B2 TaW / PET-OMAD-S (machine-learned potential) / total energy with respect to the P2/m structure: -39.47 meV atom⁻¹
cubic perovskite LaScO3 (Pm-3m) / PBE / total energy with respect to the P2/m structure: -15.15 meV atom⁻¹
ordered In0.75Ga0.25N (P3m1, no. 156) / GFN1-xTB (tight binding) / total energy with respect to the P2/m structure: -156.2 meV atom⁻¹